Task: estimate the DFT-PBEsol result for Zn impurity at the bcc Mo Σ9 (221)[1-10] symmetric tilt GB (1.12 at/nm² of solute) (remark: the same calculation in r2SCAN missed its lab check).
Answer: impurity segregation energy at its preferred segregation site, relative to its preferred site in bulk molybdenum (negative if bound) -0.87 eV